Simulation summary

Task: estimate the r2SCAN+rVV10 result for the reaction O-[C4H12NSi]* + Hf(NEtMe)4 → O-Hf(NEtMe)3* + [C4H12NSi]NEtMe (Hf(NEtMe)4 = tetrakis(ethylmethylamido)hafnium) at a full inhibitor layer of bis(dimethylamino)dimethylsilane (bound by SiMe2(NMe2)2 + H* → SiC4H12N* + C2H7N; 2.1 per nm²) on amorphous SiO2 with 4.1 OH per nm² (1.45 nm² cell) (remark: an unconfirmed saddle; one patch of a glass that a learned potential made; the slab has a lower form).
Answer: partial charge of the reacting O atom at the transition state from Bader analysis -1.68 e, partial charge of the reacting Si atom at the transition state from Bader analysis 3.04 e, partial charge of the reacting Hf atom at the transition state from Bader analysis 2.39 e and partial charge of the reacting N atom at the transition state from Bader analysis -1.23 e

Q: What does r²SCAN give for a Zn atom (bonded to 4 O; 1.67 Å from the defect) at an O vacancy (charge 0; the missing O was bonded to 1 In, 1 Ga and 2 Zn; nearest metals Zn at 1.7 Å, Zn at 1.7 Å, Ga at 1.7 Å, In at 2.4 Å and In at 3.4 Å) in amorphous InGaZnO4 (cooled at 270 K/ps) (remark: not checked against measurements; a learned potential made the glass; includes a lasting rearrangement of the glass; with the core hole its sign may differ)?
A: The initial-state zinc 1s core-electron binding energy minus its mean value in the film without defects is 0.35 eV and the initial-state zinc 1s core-electron binding energy minus that of the same atom without the defect is 0.13 eV.

Task: estimate the r2SCAN+rVV10 result for one NO molecule in a-SiC:H with 42 at.% H (modeled as Si₄₀C₄₄H₆₀) (transition structure at the bottleneck site of one cell, centred 1.84 Å from the nearest atom of the original gas-free glass, encircled by 9 Si and 9 C ring atoms, nearest contact nitrogen to hydrogen at 1.84 Å) (remark: the glass is a bond-switching model; the search can miss sites where the gas takes an electron or reacts; for the intact gas, which may also react with the glass).
Answer: net Bader charge on the molecule -0.21 e, retained fraction of the free molecule's spin moment, m/m_free 0.94, length of the intramolecular bond (r_intra) 1.182 Å, maximum displacement magnitude among the glass matrix atoms 0.90 Å and E_strain (glass) 0.58 eV

Task: estimate the r²SCAN result for a defect pair of a substitutional C impurity at the O site and interstitial H in α-Al₂O₃ in R-3c (charge state +1) (remark: such values missed their lab check, which had only other elements).
Answer: initial-state Al 2p ΔBE referenced to the defect-free host (1 atom, distance to defect center 1.9 Å, algebraic minimum over 2 nonequivalent sites at that distance) -0.02 eV, Al 2p BE(defective) − BE(pristine), initial state only, single atom, higher-valued of 2 kinds of site at 1.9 Å from the defect centre 0.32 eV, Al 2p EB(defective) − EB(pristine) in the initial-state picture for an atom 2.4 Å from the defect centre 0.28 eV, Al 2p EB(defective) − EB(pristine) in the initial-state picture for an atom 2.7 Å from the defect centre 0.37 eV, Al 2p EB(defective) − EB(pristine) in the initial-state picture for an atom 2.8 Å from the defect centre 0.61 eV and Al 2p EB(defective) − EB(pristine) in the initial-state picture for an atom 2.9 Å from the defect centre 0.31 eV

Q: What does DD-PBE0 on HSE06 geometries give for substitutional Cd in Si (charge -1, spin 1/2, about Cs symmetry, nucleus: Si with 3 Si at 2.32 to 2.33 Å and 1 Cd at 2.61 Å, with the most spin) (remark: sensitive to the k-mesh; the isotropic part lacks core polarization)?
A: The isotropic part of the ²⁹Si hyperfine tensor is -95.9 MHz and the anisotropic part b of the silicon-29 hyperfine interaction (where A∥ = a + 2b) is -38.5 MHz.

Q: What does r2SCAN+rVV10 give for the reaction GaCl3(g) + H* → GaCl2* + HCl(g) (exchange with a surface group; the two bonds swap partners) at a surface Ge atom next to Si on H-terminated Si(001)-(2×1) (cell cross-section 2.36 nm² parallel to the surface) (remark: not checked against measurements)?
A: The E_ads before reaction (negative = bound) is -0.72 eV, the energy of the separated products relative to the separated reactants is 0.05 eV, the reaction energy from separated reactants to adsorbed products, before desorption is -0.35 eV and the energy cost of desorbing the gaseous product from the surface is 0.40 eV.

Task: estimate the HISS result for interstitial Mo in monoclinic HfO₂ (total magnetic moment 2 μB for q = +2 and 1 μB for q = +1, metastable configuration at q = +1) (remark: the host also self-traps holes; such values missed their lab check).
Answer: luminescence band width at 0 K for capture of a hole by the defect with charge +1 0.51 eV

Q: What does r2SCAN with a full core hole give for an O atom (neighbours In at 2.07 Å (which has 5 O), In at 2.12 Å (6 O), In at 2.15 Å (6 O)) in In-Ga-Zn oxide (amorphous, 2:1:1 metal atomic ratio) (sample 1, generated by quenching, no defect introduced, smeared by 1 eV, energy axis anchored to the peak position measured for ZnO) (remark: such values missed their lab check; a learned potential made the glass)?
A: The O K-edge XANES peak energy (peak 5 of 5) is 545.9 eV.

Task: estimate the rev-vdW-DF2//r2SCAN+rVV10 result for the reaction ZnEt2 → C4H9Zn* + H* (by C-H scission; ZnEt2 = diethylzinc) on clean (110) facet of Mo (cell footprint 1.12 nm²) (remark: not checked against measurements; other bonds change too).
Answer: annealed-surface reaction energy, separated reactants to adsorbed products -2.85 eV

Task: estimate the r²SCAN result for an O vacancy with added N near the interface of amorphous SiO2 on amorphous InGaZnO4 (2.2 Å into the amorphous InGaZnO4 from interface 1) (remark: one site in one model; a metastable level in HSE06; the glass itself may hold the carrier; includes a wider rearrangement of the stack; the same calculation in HSE06 missed its lab check).
Answer: Fermi level above the amorphous InGaZnO₄ VBM at which charge states +2 and +1 have equal formation energy 1.45 eV and Fermi level above the amorphous InGaZnO₄ VBM at which charge states +1 and 0 have equal formation energy 0.44 eV

Q: What does transition-state theory on optB88-vdW//r2SCAN+rVV10 give for the reaction Hf(NEtMe)4 → Hf(NEtMe)3* + NEtMe* (Hf(NEtMe)4 = tetrakis(ethylmethylamido)hafnium) at a full inhibitor layer of butanethiol (bound by BuSH → C4H9S* + ½ H2; 6.1 per nm²) on clean (111) facet of Cu (1.48 nm² slab cell, gas phase at 10 Pa) (remark: not checked against measurements; a higher saddle may lie on the way; a product has no bond to the surface, and might desorb; a surface atom is drawn up, over an unknown barrier; from a constrained structure, not a true saddle; includes a rearrangement of the surface; the product can fall back, so it assumes a further step that takes 1 s; the top may be a constrained point on the way into the layer; with estimated vibrations)?
A: The log10 of the site-normalized net reaction rate in s⁻¹ at 150 °C, with competing channels neglected is -25.8, the log10 of the site-normalized net reaction rate in s⁻¹ at 250 °C, with competing channels neglected is -24.1 and the log10 of the site-normalized net reaction rate in s⁻¹ at 350 °C, with competing channels neglected is -22.8.

Q: What does PBE0-D3(BJ) give for gaseous Fe(iPrCp)2?
A: The min. d(Fe-C) (central atom–ligand) is 2.032 Å, the largest Fe-C separation between central Fe and a ligand C is 2.044 Å, the partial charge on the central Fe from IAO population analysis is 0.78 e and the q_Bader(Fe), central atom is 0.78 e.

Q: What does rev-vdW-DF2//r2SCAN+rVV10 give for the reaction Hf(NMe2)4 → Hf(NMe2)3* + NMe2* (Hf(NMe2)4 = tetrakis(dimethylamido)hafnium) at a full inhibitor layer of 3-hexyne (bound by hexyne → C6H9* + ½ H2; 3.2 per nm²) on clean (0001) facet of Ru (cell footprint 1.57 nm²) (remark: not checked against measurements; from a constrained structure, not a true saddle)?
A: The transition-state energy relative to the separated reactants is 2.90 eV, the transition-state energy relative to the adsorbed state is 3.65 eV and the inhibitor-induced shift in transition-state energy (inhibited minus uninhibited surface, each at its best site) is 5.46 eV.

Q: What does r2SCAN-D4//ωB97X-D3(BJ) give for the gas-phase protolysis Ti(N(CH3)2)4 + NH3 → Ti(N(CH3)2)3(NH2) + HN(CH3)2 (remark: the same calculation in ωB97M-V missed its lab check on activation energies)?
A: The Δ‡H at 298 K (singlet PES, referenced to separated reactants) is 41.8 kJ mol⁻¹.

Q: What does LDA give for polar orthorhombic ZrO₂ (space group 29) with cation-site Mg at 3.12% and compensating O vacancies on 1.56% of the O sublattice (Zr₃₁MgO₆₃ SQS (one configuration), (111) film strained biaxially by 0%, collective polarization reversal, anions crossing the cation planes, Pbcm-mediated) (remark: not checked against measurements)?
A: The ferroelectric switching barrier is 130.5 meV per formula unit, the relative energy of the reversed state (initial state = 0, dopants not redistributed) is 0.0 meV per formula unit and the spontaneous polarization Ps (half the switched charge along c) is 65.5 μC cm⁻².